Relaxed structures from a DFT study of CHOH adsorbed on Ru(0001) precovered with 1.3 hfac per nm²

They can include metastable forms and reference structures, such as a clean host or a free molecule. Learned potentials proposed many of the starting structures, and made any amorphous part.

A slab (C11F12H4O5Ru100), relaxed in rev-vdW-DF2 with the first 50 atoms held:
132
Lattice="13.5531 0 0 -6.7765 11.7373 0 0 0 25" pbc="T T F"
Ru 0 1.565 6
Ru 2.711 1.565 6
Ru 5.421 1.565 6
Ru 8.132 1.565 6
Ru 10.842 1.565 6
Ru -1.355 3.912 6
Ru 1.355 3.912 6
Ru 4.066 3.912 6
Ru 6.777 3.912 6
Ru 9.487 3.912 6
Ru -2.711 6.26 6
Ru 0 6.26 6
Ru 2.711 6.26 6
Ru 5.421 6.26 6
Ru 8.132 6.26 6
Ru -4.066 8.607 6
Ru -1.355 8.607 6
Ru 1.355 8.607 6
Ru 4.066 8.607 6
Ru 6.776 8.607 6
Ru -5.421 10.955 6
Ru -2.711 10.955 6
Ru 0 10.955 6
Ru 2.711 10.955 6
Ru 5.421 10.955 6
Ru 1.355 0.782 8.138
Ru 4.066 0.782 8.138
Ru 6.777 0.782 8.138
Ru 9.487 0.782 8.138
Ru 12.198 0.782 8.138
Ru 0 3.13 8.138
Ru 2.711 3.13 8.138
Ru 5.421 3.13 8.138
Ru 8.132 3.13 8.138
Ru 10.843 3.13 8.138
Ru -1.355 5.477 8.138
Ru 1.355 5.477 8.138
Ru 4.066 5.477 8.138
Ru 6.777 5.477 8.138
Ru 9.487 5.477 8.138
Ru -2.711 7.825 8.138
Ru 0 7.825 8.138
Ru 2.711 7.825 8.138
Ru 5.421 7.825 8.138
Ru 8.132 7.825 8.138
Ru -4.066 10.172 8.138
Ru -1.355 10.172 8.138
Ru 1.355 10.172 8.138
Ru 4.066 10.172 8.138
Ru 6.777 10.172 8.138
Ru 4.058 3.911 10.243
Ru 0.002 1.561 10.275
Ru 2.703 1.562 10.261
Ru 5.423 1.571 10.27
Ru 8.136 1.565 10.282
Ru 10.848 1.562 10.251
Ru -1.353 3.909 10.274
Ru 1.35 3.914 10.265
Ru 6.776 3.921 10.272
Ru 9.486 3.89 10.281
Ru -2.7 6.259 10.279
Ru 0.009 6.263 10.284
Ru 2.708 6.259 10.272
Ru 5.421 6.256 10.266
Ru 8.122 6.262 10.281
Ru -4.052 8.613 10.264
Ru -1.355 8.609 10.272
Ru 1.35 8.612 10.273
Ru 4.066 8.602 10.287
Ru 6.769 8.605 10.273
Ru 0.008 10.947 10.282
Ru -5.422 10.953 10.274
Ru -2.702 10.964 10.258
Ru 2.713 10.963 10.278
Ru 5.419 10.96 10.288
Ru 1.354 0.789 12.334
Ru 4.057 0.817 12.321
Ru 6.742 0.776 12.322
Ru 12.239 0.795 12.33
Ru -0.002 3.123 12.334
Ru 2.674 3.113 12.315
Ru 10.842 3.103 12.335
Ru -1.339 5.411 12.327
Ru 9.54 5.432 12.304
Ru 1.35 5.459 12.335
Ru 2.673 7.806 12.325
Ru 5.467 7.799 12.348
Ru 8.208 7.848 12.326
Ru 4.102 10.15 12.347
Ru 6.773 10.184 12.327
Ru 9.485 0.819 12.411
Ru 5.383 3.099 12.383
Ru 8.143 3.15 12.376
Ru 4.003 5.465 12.393
Ru 6.836 5.509 12.438
Ru -2.716 7.742 12.438
Ru -0.002 7.814 12.371
Ru -4.073 10.235 12.385
Ru -1.321 10.233 12.44
Ru 1.372 10.21 12.409
C 2.346 11.249 13.945
O 7.304 4.199 14.082
O 5.904 6.641 14.09
O -1.342 7.946 14.052
O -4.145 8 14.084
C 6.068 3.61 14.335
C 4.766 5.882 14.335
C -4.036 9.366 14.329
C 4.862 4.43 14.42
C -1.418 9.3 14.37
C -2.714 9.973 14.44
O 3.555 10.588 14.427
H 1.745 11.562 14.812
H 4.037 3.95 14.95
F 3.385 7.755 14.99
F 7.214 9.578 14.999
H 3.321 9.812 14.982
H -2.692 10.916 14.99
F 7.188 1.7 15.229
C 6.174 2.573 15.447
C 3.872 6.518 15.392
F 0.73 9.074 15.429
C -5.046 9.83 15.376
F 5.03 1.855 15.589
C -0.52 9.586 15.571
F -4.955 11.158 15.618
F 2.793 5.768 15.684
F -0.402 10.91 15.819
F 4.546 6.748 16.536
F -4.86 9.185 16.548
F 6.421 3.169 16.639
F -1.045 9.014 16.685

A slab (C11F12H4O5Ru100), relaxed in rev-vdW-DF2 with the first 50 atoms held:
132
Lattice="13.5531 0 0 -6.7765 11.7373 0 0 0 25" pbc="T T F"
Ru 0 1.565 6
Ru 2.711 1.565 6
Ru 5.421 1.565 6
Ru 8.132 1.565 6
Ru 10.842 1.565 6
Ru -1.355 3.912 6
Ru 1.355 3.912 6
Ru 4.066 3.912 6
Ru 6.777 3.912 6
Ru 9.487 3.912 6
Ru -2.711 6.26 6
Ru 0 6.26 6
Ru 2.711 6.26 6
Ru 5.421 6.26 6
Ru 8.132 6.26 6
Ru -4.066 8.607 6
Ru -1.355 8.607 6
Ru 1.355 8.607 6
Ru 4.066 8.607 6
Ru 6.776 8.607 6
Ru -5.421 10.955 6
Ru -2.711 10.955 6
Ru 0 10.955 6
Ru 2.711 10.955 6
Ru 5.421 10.955 6
Ru 1.355 0.782 8.138
Ru 4.066 0.782 8.138
Ru 6.777 0.782 8.138
Ru 9.487 0.782 8.138
Ru 12.198 0.782 8.138
Ru 0 3.13 8.138
Ru 2.711 3.13 8.138
Ru 5.421 3.13 8.138
Ru 8.132 3.13 8.138
Ru 10.843 3.13 8.138
Ru -1.355 5.477 8.138
Ru 1.355 5.477 8.138
Ru 4.066 5.477 8.138
Ru 6.777 5.477 8.138
Ru 9.487 5.477 8.138
Ru -2.711 7.825 8.138
Ru 0 7.825 8.138
Ru 2.711 7.825 8.138
Ru 5.421 7.825 8.138
Ru 8.132 7.825 8.138
Ru -4.066 10.172 8.138
Ru -1.355 10.172 8.138
Ru 1.355 10.172 8.138
Ru 4.066 10.172 8.138
Ru 6.777 10.172 8.138
Ru 5.414 1.563 10.247
Ru 5.429 10.941 10.241
Ru -0.004 1.543 10.273
Ru 10.848 1.548 10.284
Ru 2.705 1.57 10.267
Ru 8.132 1.577 10.272
Ru -1.354 3.914 10.268
Ru 1.382 3.922 10.291
Ru 4.069 3.915 10.274
Ru 6.773 3.909 10.269
Ru 9.474 3.923 10.259
Ru -2.701 6.265 10.262
Ru 0.007 6.266 10.273
Ru 2.709 6.264 10.291
Ru 5.426 6.262 10.28
Ru 8.123 6.263 10.282
Ru -4.07 8.605 10.272
Ru -1.345 8.622 10.256
Ru 1.361 8.6 10.286
Ru 4.076 8.61 10.287
Ru 6.772 8.608 10.284
Ru -5.427 10.95 10.28
Ru -2.712 10.951 10.262
Ru 0.011 10.955 10.262
Ru 2.725 10.954 10.284
Ru 1.381 0.751 12.333
Ru 4.029 0.763 12.317
Ru 0.042 3.087 12.316
Ru 2.737 3.108 12.335
Ru 10.923 3.069 12.35
Ru 4.041 5.492 12.335
Ru 9.577 5.49 12.327
Ru 5.431 7.816 12.336
Ru 8.112 7.848 12.337
Ru 2.757 7.859 12.341
Ru -4.063 10.179 12.331
Ru -1.361 10.212 12.32
Ru 1.368 10.153 12.333
Ru 4.075 10.185 12.336
Ru 6.777 10.184 12.339
Ru 6.742 0.743 12.378
Ru 9.449 0.8 12.36
Ru 12.213 0.797 12.436
Ru 5.37 3.119 12.401
Ru 8.201 3.155 12.446
Ru -1.357 5.437 12.406
Ru 1.357 5.456 12.366
Ru 6.819 5.46 12.355
Ru -2.716 7.881 12.375
Ru 0.026 7.881 12.424
C 11.843 2.151 13.972
O 8.656 1.834 14.092
O 7.282 4.287 14.084
O 0.029 5.6 14.072
O -2.759 5.665 14.091
C 7.415 1.253 14.336
C 6.141 3.538 14.344
C -2.649 7.033 14.331
C 6.221 2.089 14.438
O -0.49 2.809 14.435
C -0.034 6.963 14.361
C -1.324 7.634 14.453
H 11.205 1.876 14.83
H -0.69 3.689 14.837
H 5.39 1.619 14.967
F 4.852 5.454 15.03
F 8.607 7.226 15.018
H -1.302 8.586 14.987
F 2.25 7.056 15.12
F 1.746 11.05 15.179
C 7.525 0.195 15.428
C 5.252 4.2 15.396
C -3.656 7.497 15.38
C 0.957 7.305 15.471
F 4.13 3.481 15.637
F -3.575 8.829 15.61
F -0.405 11.231 15.579
F 0.88 8.597 15.845
F 7.801 0.769 16.626
F 5.914 4.334 16.566
F 0.704 6.543 16.566
F -3.448 6.865 16.558

A slab (C11F12H4O5Ru100), relaxed in rev-vdW-DF2 with the first 50 atoms held:
132
Lattice="13.5531 0 0 -6.7765 11.7373 0 0 0 25" pbc="T T F"
Ru 0 1.565 6
Ru 2.711 1.565 6
Ru 5.421 1.565 6
Ru 8.132 1.565 6
Ru 10.842 1.565 6
Ru -1.355 3.912 6
Ru 1.355 3.912 6
Ru 4.066 3.912 6
Ru 6.777 3.912 6
Ru 9.487 3.912 6
Ru -2.711 6.26 6
Ru 0 6.26 6
Ru 2.711 6.26 6
Ru 5.421 6.26 6
Ru 8.132 6.26 6
Ru -4.066 8.607 6
Ru -1.355 8.607 6
Ru 1.355 8.607 6
Ru 4.066 8.607 6
Ru 6.776 8.607 6
Ru -5.421 10.955 6
Ru -2.711 10.955 6
Ru 0 10.955 6
Ru 2.711 10.955 6
Ru 5.421 10.955 6
Ru 1.355 0.782 8.138
Ru 4.066 0.782 8.138
Ru 6.777 0.782 8.138
Ru 9.487 0.782 8.138
Ru 12.198 0.782 8.138
Ru 0 3.13 8.138
Ru 2.711 3.13 8.138
Ru 5.421 3.13 8.138
Ru 8.132 3.13 8.138
Ru 10.843 3.13 8.138
Ru -1.355 5.477 8.138
Ru 1.355 5.477 8.138
Ru 4.066 5.477 8.138
Ru 6.777 5.477 8.138
Ru 9.487 5.477 8.138
Ru -2.711 7.825 8.138
Ru 0 7.825 8.138
Ru 2.711 7.825 8.138
Ru 5.421 7.825 8.138
Ru 8.132 7.825 8.138
Ru -4.066 10.172 8.138
Ru -1.355 10.172 8.138
Ru 1.355 10.172 8.138
Ru 4.066 10.172 8.138
Ru 6.777 10.172 8.138
Ru 8.144 1.556 10.239
Ru -2.72 6.257 10.243
Ru 4.054 8.616 10.246
Ru 0.005 1.558 10.28
Ru 2.708 1.567 10.287
Ru 5.416 1.565 10.294
Ru 10.839 1.559 10.276
Ru -1.345 3.907 10.266
Ru 1.363 3.922 10.285
Ru 4.062 3.924 10.277
Ru 6.773 3.903 10.272
Ru 9.487 3.91 10.272
Ru -0.005 6.267 10.27
Ru 2.698 6.262 10.265
Ru 5.423 6.26 10.256
Ru 8.127 6.268 10.263
Ru -4.07 8.614 10.289
Ru -1.356 8.606 10.274
Ru 1.344 8.607 10.291
Ru 6.769 8.61 10.281
Ru -5.425 10.964 10.293
Ru -2.713 10.964 10.284
Ru -0.01 10.959 10.282
Ru 2.717 10.975 10.279
Ru 5.423 10.958 10.273
Ru 1.359 0.794 12.344
Ru 4.059 0.785 12.336
Ru 12.192 0.783 12.343
Ru 0.01 3.096 12.331
Ru 2.693 3.13 12.341
Ru 10.881 3.145 12.323
Ru 5.408 3.183 12.346
Ru 9.511 5.443 12.301
Ru 2.737 7.875 12.306
Ru -4.087 10.186 12.338
Ru 1.408 10.16 12.314
Ru 4.058 10.198 12.338
Ru 6.777 10.205 12.34
Ru 6.72 0.771 12.381
Ru 9.562 0.754 12.449
Ru 8.175 3.169 12.352
Ru -1.4 5.43 12.373
Ru 6.847 5.45 12.414
Ru 1.336 5.519 12.363
Ru 4.049 5.493 12.398
Ru -2.747 7.81 12.392
Ru 5.411 7.848 12.358
Ru 8.102 7.787 12.36
Ru -1.332 10.155 12.357
Ru 0.058 7.877 12.466
C 8.148 1.499 13.706
H 7.317 0.737 14.148
O 5.865 4.292 14.143
O 0.507 6.506 14.09
O 7.25 6.809 14.11
O -0.866 8.982 14.099
C -0.736 5.923 14.331
C 4.746 5.071 14.395
C -1.921 6.772 14.441
C 6.005 7.376 14.351
C -2.003 8.221 14.352
C 4.829 6.516 14.466
O 8.246 2.582 14.605
H 7.352 2.853 14.936
F 3.324 3.212 14.98
H -2.76 6.306 14.962
H 3.978 6.99 14.96
F 6.949 9.483 15.033
F -3.381 10.101 14.982
F 0.226 3.838 15.056
C 3.823 4.416 15.416
C -0.653 4.826 15.391
C 6.078 8.491 15.39
C -2.901 8.883 15.397
F -1.854 4.236 15.602
F 4.874 9.074 15.598
F 2.769 5.189 15.736
F -3.969 8.122 15.707
F -2.212 9.12 16.536
F 4.5 4.142 16.558
F -0.232 5.329 16.575
F 6.512 8.015 16.581

A slab (C11F12H4O5Ru100), relaxed in rev-vdW-DF2 with the first 50 atoms held:
132
Lattice="13.5531 0 0 -6.7765 11.7373 0 0 0 25" pbc="T T F"
Ru 0 1.565 6
Ru 2.711 1.565 6
Ru 5.421 1.565 6
Ru 8.132 1.565 6
Ru 10.842 1.565 6
Ru -1.355 3.912 6
Ru 1.355 3.912 6
Ru 4.066 3.912 6
Ru 6.777 3.912 6
Ru 9.487 3.912 6
Ru -2.711 6.26 6
Ru 0 6.26 6
Ru 2.711 6.26 6
Ru 5.421 6.26 6
Ru 8.132 6.26 6
Ru -4.066 8.607 6
Ru -1.355 8.607 6
Ru 1.355 8.607 6
Ru 4.066 8.607 6
Ru 6.776 8.607 6
Ru -5.421 10.955 6
Ru -2.711 10.955 6
Ru 0 10.955 6
Ru 2.711 10.955 6
Ru 5.421 10.955 6
Ru 1.355 0.782 8.138
Ru 4.066 0.782 8.138
Ru 6.777 0.782 8.138
Ru 9.487 0.782 8.138
Ru 12.198 0.782 8.138
Ru 0 3.13 8.138
Ru 2.711 3.13 8.138
Ru 5.421 3.13 8.138
Ru 8.132 3.13 8.138
Ru 10.843 3.13 8.138
Ru -1.355 5.477 8.138
Ru 1.355 5.477 8.138
Ru 4.066 5.477 8.138
Ru 6.777 5.477 8.138
Ru 9.487 5.477 8.138
Ru -2.711 7.825 8.138
Ru 0 7.825 8.138
Ru 2.711 7.825 8.138
Ru 5.421 7.825 8.138
Ru 8.132 7.825 8.138
Ru -4.066 10.172 8.138
Ru -1.355 10.172 8.138
Ru 1.355 10.172 8.138
Ru 4.066 10.172 8.138
Ru 6.777 10.172 8.138
Ru 1.349 3.907 10.246
Ru 8.132 6.257 10.248
Ru 0.006 1.563 10.273
Ru 2.716 1.564 10.267
Ru 5.421 1.574 10.281
Ru 8.14 1.562 10.274
Ru 10.84 1.556 10.268
Ru -1.352 3.92 10.272
Ru 4.063 3.918 10.268
Ru 6.774 3.898 10.274
Ru 9.493 3.91 10.266
Ru 2.715 6.249 10.265
Ru -2.708 6.267 10.275
Ru 0.001 6.255 10.282
Ru 5.418 6.261 10.271
Ru -4.056 8.606 10.268
Ru -1.355 8.614 10.287
Ru 1.373 8.62 10.274
Ru 4.062 8.609 10.286
Ru 6.786 8.616 10.265
Ru -5.41 10.959 10.284
Ru -2.717 10.952 10.287
Ru 0.013 10.967 10.275
Ru 2.712 10.967 10.262
Ru 5.422 10.964 10.285
Ru 1.357 0.781 12.332
Ru 4.076 0.756 12.331
Ru 6.747 0.827 12.326
Ru 12.243 0.798 12.329
Ru -0.036 3.124 12.319
Ru 8.146 3.123 12.335
Ru 10.835 3.083 12.327
Ru 6.801 5.477 12.301
Ru 2.752 7.768 12.347
Ru 5.474 7.844 12.311
Ru 0.049 7.886 12.323
Ru -1.281 10.21 12.328
Ru 6.77 10.193 12.325
Ru 9.477 0.819 12.435
Ru 2.669 3.086 12.383
Ru 5.433 3.153 12.367
Ru 9.451 5.435 12.386
Ru -1.358 5.504 12.361
Ru 1.314 5.463 12.392
Ru 8.085 7.815 12.397
Ru -4.034 10.169 12.37
Ru 1.327 10.188 12.415
Ru 4.11 10.161 12.35
Ru 4.132 5.533 12.463
Ru -2.629 7.87 12.457
C 2.312 11.2 13.938
O 4.604 4.154 14.079
O -2.166 6.518 14.08
O 3.205 6.617 14.111
O -3.565 8.962 14.086
C 3.369 3.561 14.334
C -3.397 5.921 14.335
C -4.699 8.198 14.343
C 2.175 4.391 14.442
C 2.069 5.842 14.351
C 8.956 6.747 14.437
O 3.521 10.527 14.433
H 1.708 11.517 14.806
H 3.267 9.703 14.903
H 1.344 3.913 14.964
H 8.128 6.271 14.965
F 0.687 7.702 15.024
F 4.376 1.5 15.065
F 11.192 3.891 15.104
F 7.604 10.113 15.096
C 3.475 2.47 15.398
C 10.267 4.843 15.412
C 1.184 6.483 15.416
C 7.971 8.839 15.413
F 2.288 1.856 15.615
F 9.087 4.208 15.615
F 6.832 8.133 15.619
F 0.134 5.711 15.749
F 1.897 6.723 16.545
F 3.889 2.988 16.578
F -2.906 5.383 16.593
F -4.927 8.909 16.595
